At the rev-vdW-DF2 level, the reaction Al(CH3CH(CH2)CH3)2(EtCp)* → Al(CH3CH(CH2)CH3)(EtCp)* + CH3CH(CH2)CH3* on Al-terminated NiAl(100) (remark: this method puts whole depositions too far uphill; a bond is so stretched that an adsorbate may be little more than its pieces; an adsorbate's ring lies on the surface, and has nearly left its metal) shows a surface reaction energy ΔE, each adsorbate in its own cell of -0.60 eV. At the r2SCAN+rVV10//rev-vdW-DF2 level, SiH3CH3* → CH3* + SiH3* on Si/CoSi2(111) (Si-terminated substrate, 16.1 added Si/nm²) (slab area 1.12 × 10⁻¹⁴ cm² per cell) (remark: not checked against measurements) shows a surface reaction energy ΔE, each adsorbate in its own cell of -1.23 eV. At the rev-vdW-DF2 level, the reaction Mo(NH)I3* → Mo(HI)NI2* on Mo/N-terminated β-Mo2N(001) (remark: this method puts whole depositions too far uphill; the program warned about an electronic state) shows a surface reaction energy ΔE, each adsorbate in its own cell of 1.96 eV. According to r2SCAN+rVV10, the reaction SiH2(NEt2)2 → SiH2(NEt2)* + NEt2* (dissociative adsorption) on adsorbate-free α-quartz SiO2(0001) slab capped by siloxane linkages (simulation box cross-sectional area: 1.44 nm2) (remark: not checked against measurements; another bond may react more easily; may be largely strain) has an energy change on forming the product from the separated reactants of 3.10 eV. According to rev-vdW-DF2//r2SCAN+rVV10, the reaction I* + H* → HI(g) (recombinative desorption) at the two atoms of one dimer (Ge-I and Sn-H) on H/Ge(001)-(2×1), H-covered everywhere but the reaction site (slab model with a 2.56 nm² lateral cell) (remark: not checked against measurements) has a reaction energy to the separated products of 1.65 eV, a reaction energy to the adsorbed products, before desorption of 1.23 eV and an energy required to desorb the gaseous product of 0.42 eV. At the HSE06-D3(BJ)//r2SCAN+rVV10 level, the reaction C2H5* → H* + C2H4(g) (β-hydride elimination; the group's β H atom goes to a surface Al atom that is two bonds from its site) at two neighbouring top atoms (Al-C2H5 and Al-H) on H-passivated AlN(0001), except at the reaction site (H on 3 of every 4 surface atoms, 1.00 nm² slab cell) (remark: not checked against measurements) shows a reaction energy to the separated products of 2.24 eV, a reaction energy to the adsorbed products, before desorption of 1.03 eV and an energy required to desorb the gaseous product of 1.21 eV. At the HSE06-D3(BJ)//r2SCAN+rVV10 with a ωB97M-V cluster correction level, the reaction Cl(g) + H* → HCl(g) (abstraction by a radical) at a surface C atom on H-covered diamond (111) surface (slab model with a 0.88 nm² lateral cell) (remark: not checked against measurements) shows a ΔE_rxn from the separated reactants to the separated products of 0.01 eV. According to r2SCAN+rVV10, the reaction Si-O + CH3OH → Si-OCH3 + H-O of one molecule with one Si-O bond in amorphous La2Si2O7 (at one 1.62 Å bond picked for a low transition state, with the attacked Si bonded to 4 O, and the leaving O to 1 Si and 2 La at angles of 85° and 125° to the bond) (remark: this method missed its lab check on reaction energies; a learned potential made the glass; other bonds change too; the search is unsure in glasses with a metal) has an overall reaction energy from the free gas molecule and guest-free glass to the product (negative if downhill) of -0.68 eV. At the HSE06-D3(BJ)//r2SCAN+rVV10 with a ωB97M-V cluster correction level, the etch step (*N)GeF3 + HF(g) → *NH + GeF4(g) (HF breaking the last Ge-N back bond; once the site has reacted with 2 HF; Ge in place of the reacting Si atom; the site also has a dative bond to *NH; the site also has a dative bond to *NH2) on β-Si3N4(0001) with 6.0 NH2 and 6.0 NH per nm² (1.50 nm² cell) (remark: not checked against measurements; other bonds change too; the reference surface relaxed to a lower form) shows a ΔE (separated reactants → separated products) of 0.62 eV. At the PBE0-D3(BJ) on r2SCAN+rVV10 geometries level, the reaction Si-O + H2S → Si-SH + H-O of one molecule with one Si-O bond in amorphous HfSiO4 (at one 1.61 Å bond picked for a low transition state and for a low product, with the attacked Si bonded to 4 O, and the leaving O to 1 Si and 1 Hf at an angle of 137° to the bond) (remark: the same calculation in r2SCAN+rVV10 missed its lab check on reaction energies; a learned potential made the glass; other bonds change too; the search is unsure in glasses with a metal; the attacked bond doesn't fully break) shows an overall reaction energy from the free gas molecule and guest-free glass to the product (negative if downhill) of -0.10 eV. According to rev-vdW-DF2//r2SCAN+rVV10, the etch step *RuCl3 + *Cl → RuCl4(g) (the Ru is an adatom, and takes Cl from the terrace) on Ru(10-10) with 6.5 Cl/nm² on the terrace (periodic surface cell, 0.92 nm² in area) (remark: not checked against measurements; a structure isn't fully relaxed; its electronic state is in doubt; r2SCAN+rVV10's magnetism here may be an artefact; the open-shell product is less sure) has a reaction energy to the separated products of 5.63 eV and an E_des(product) of 5.51 eV. At the optB88-vdW//rev-vdW-DF2 level, the reaction MoI* → Mo* + I* on Mo/Si-terminated tetragonal MoSi2(110) (remark: this method puts whole depositions too far uphill) shows a surface reaction energy ΔE, each adsorbate in its own cell of 0.55 eV. According to PBE0-D3(BJ) on r2SCAN+rVV10 geometries, the reaction Al-O + HBr → Al-Br + H-O of one molecule with one Al-O bond in amorphous Al2SiO5 (at one 1.81 Å bond picked as typical, with the attacked Al bonded to 4 O, and the leaving O to 3 Al at angles of 110° and 115° to the bond) (remark: the same calculation in r2SCAN+rVV10 missed its lab check on reaction energies; a learned potential made the glass; other bonds change too; the search is unsure in glasses with a metal; the attacked bond doesn't fully break; the search may have missed a lower form) has an overall reaction energy from the free gas molecule and guest-free glass to the product (negative if downhill) of 0.77 eV. According to RPBE//r2SCAN+rVV10, the reaction NH2* + H2S → SH* + NH3 (surface group's replacement) on amorphous Si2N2O with 1.7 NH2, 3.4 OH and 3.4 NH per nm² (1.18 nm² cell) (remark: not checked against measurements; its edge-sharing tetrahedra may be unusually reactive; one patch of a glass that a learned potential made; the by-product is still bonded) has a ΔE_rxn from separated reactants to products still adsorbed on the surface of 0.60 eV and a ΔE_des (gaseous product) of -0.58 eV. At the rev-vdW-DF2//r2SCAN+rVV10 level, the reaction Co(C5H5)(CO)* → Co(C5H5)* + CO* (further dissociation; following CoCp(CO)2 → Co(C5H5)(CO)* + CO*; the grafted Co is bonded to three Pt of the surface) on bare Pt(111) (1.07 nm² cell) (remark: not checked against measurements; its electronic state is in doubt; the initial surface has a lower form) shows a net energy change on reaction, ΔE of -0.50 eV. At the r2SCAN+rVV10//rev-vdW-DF2 level, Ta(CH3)Cl2* → Ta(CH3)Cl* + Cl* on the N-terminated ε-TaN(10-11) surface (remark: this method puts whole depositions too far uphill) shows a surface reaction energy ΔE, each adsorbate in its own cell of -0.51 eV. At the rev-vdW-DF2//r2SCAN+rVV10 level, the reaction SiH2Cl* → SiHCl* + H* (decomposition of an adsorbed fragment; the group's H moves to a surface Ge atom that is three or more bonds from its site, and its Si atom bonds to a surface Ge atom that is two bonds from its site) at the two atoms of one dimer (Ge-SiH2Cl and Ge-Cl) on Ge(001) 2×1 surface without co-adsorbates (slab model with a 2.56 nm² lateral cell) (remark: not checked against measurements; the reference surface relaxed to a lower form) shows an energy of reaction to the product, lowest-energy site found of -0.03 eV. According to r2SCAN+rVV10//rev-vdW-DF2, Al(C2H5)3Cl(ads) → Al(C2H5)3(ads) + Cl(ads) on Al/Cu-terminated η2-CuAl(001) in the b < c < a axis setting (remark: this method puts whole depositions too far uphill) has a surface reaction energy ΔE, each adsorbate in its own cell of -0.23 eV. At the optB88-vdW//rev-vdW-DF2 level, the reaction SiI3CH3* → CH3* + SiI3* on Si/Ti-terminated C54-TiSi2(131) (axes a < b < c) (remark: not checked against measurements; an adsorbate has partly split) shows a surface reaction energy ΔE, each adsorbate in its own cell of -0.09 eV. At the rev-vdW-DF2 level, the reaction Ru(chd)(CO)3* → Ru(CO)3* + chd* on Al/Ru-terminated RuAl(110) (chd: 1,3-cyclohexadiene) (remark: this method puts whole depositions too far uphill) shows a surface reaction energy ΔE, each adsorbate in its own cell of -0.45 eV. At the optB88-vdW//rev-vdW-DF2 level, the splitting of surface-bound NiCl2 into surface-bound NiCl and Cl on the Ni/Si-terminated (111) face of NiSi already carrying 7.8 adsorbed nickel atoms per square nanometer (slab area 1.16 × 10⁻¹⁴ cm² per cell) (remark: this method puts whole depositions too far uphill; it may split as it lands) shows a surface reaction energy ΔE, each adsorbate in its own cell of -0.20 eV. At the rev-vdW-DF2 on r2SCAN+rVV10 geometries level, the reaction La-O + CH3OH → La-OCH3 + H-O of one molecule with one La-O bond in amorphous La2O3 (lowest found in a search over such bonds) (remark: the same calculation in r2SCAN+rVV10 missed its lab check on reaction energies; a learned potential made the glass; the search is unsure in glasses with a metal; may be too high, as the bonds picked for it gave no value; the attacked bond doesn't fully break) shows an overall reaction energy from the free gas molecule and guest-free glass to the product (negative if downhill) of -0.73 eV. According to rev-vdW-DF2 on r2SCAN+rVV10 geometries, the reaction Si-O + H2S → Si-SH + H-O of one molecule with one Si-O bond in phosphosilicate glass with one P to eight Si (modelled as Si32P4O74) (at one 1.62 Å bond picked as typical, with the attacked Si bonded to 4 O, and the leaving O to 2 Si at an angle of 148° to the bond) (remark: the same calculation in r2SCAN+rVV10 missed its lab check on reaction energies; the glass is a bond-switching model) has an overall reaction energy from the free gas molecule and guest-free glass to the product (negative if downhill) of 1.30 eV. According to r2SCAN on r2SCAN+rVV10 geometries, the reaction Si-O + H2S → Si-SH + H-O of one molecule with one Si-O bond in Si27C18O45H54 model of porous organosilicate glass (SiCOH) with two methyls for every three silicon atoms (site selected for a low-energy activated complex, Si–O distance 1.63 Å, first shell of 3 O and 1 C for the attacked Si and 2 Si for the leaving O, Si–O–Si = 144°) (remark: the same calculation in r2SCAN+rVV10 missed its lab check on reaction energies; the glass is a bond-switching model) has an overall reaction energy from the free gas molecule and guest-free glass to the product (negative if downhill) of 0.48 eV. At the optB88-vdW//rev-vdW-DF2 level, the reaction (CH3)2NNH2* → CH3N(CH2)NH2* + H* on Co(0001) (remark: not checked against measurements) shows a surface reaction energy ΔE, each adsorbate in its own cell of -0.04 eV. At the ωB97M-V//r2SCAN+rVV10 level, the etch step HF(g) → F (on 1 Hf) + H (on 1 O), with the surface's H-O formed, and O-H parted (HF splitting its H-F bond, starting over Hf and O) on hydroxylated monoclinic HfO2(-111) (2.3 terminal OH nm⁻², 2.3 bridging OH nm⁻²) (periodic surface cell, 1.31 nm² in area) (remark: not checked against measurements) shows a product energy with respect to the separated reactants of -1.69 eV. According to optB88-vdW//rev-vdW-DF2, CH3Br(ads) → CH3(ads) + Br(ads) on Al-terminated D023-ZrAl3(110) (remark: not checked against measurements) has a surface reaction energy ΔE, each adsorbate in its own cell of -2.04 eV. At the r2SCAN+rVV10//rev-vdW-DF2 level, SiClI(ads) → SiCl(ads) + I(ads) on Si-terminated Mo5Si3(110) (remark: not checked against measurements) shows a surface reaction energy ΔE, each adsorbate in its own cell of -0.68 eV. At the r2SCAN+rVV10//rev-vdW-DF2 level, the reaction ZrCpCl3* + SiH3* → ZrCpCl2* + SiH3Cl* on Si-terminated ZrSi2(021) (axes c < a < b) (remark: this method puts whole depositions too far uphill) shows a surface reaction energy ΔE, each adsorbate in its own cell of 0.59 eV. At the r2SCAN+rVV10//rev-vdW-DF2 level, the dissociation SiH3N(CH3)2* → N(CH3)2* + SiH3* on the Si-terminated RhSi(011) surface (MnP structure, axis setting b < a < c) precovered with 12.6 Si atoms per nm² (slab area 1.58 × 10⁻¹⁴ cm² per cell) (remark: not checked against measurements; the search may have missed a lower arrangement of the layer) shows a surface reaction energy ΔE, each adsorbate in its own cell of -0.64 eV. According to rev-vdW-DF2, SiH3CH3* → CH3* + SiH3* on Si/Mo3Si(110) (Si-terminated substrate, 8.9 added Si/nm²) (slab area 1.35 × 10⁻¹⁴ cm² per cell) (remark: not checked against measurements) has a surface reaction energy ΔE, each adsorbate in its own cell of -0.92 eV. At the r2SCAN+rVV10//rev-vdW-DF2 level, CCHC* dissociation into CHC* and C* on Rh(211) with 19.7 preadsorbed O atoms per nm² (slab area 1.07 × 10⁻¹⁴ cm² per cell) (remark: not checked against measurements; the surface itself rearranges; the energy of spin polarization is rev-vdW-DF2's; the layer rearranges into a higher form than its reference, and a lower one may exist; an adsorbed state may be short-lived; may include a further rebuilding of the surface; the slab's lower magnetic state isn't used) shows a surface reaction energy ΔE, each adsorbate in its own cell of 0.43 eV.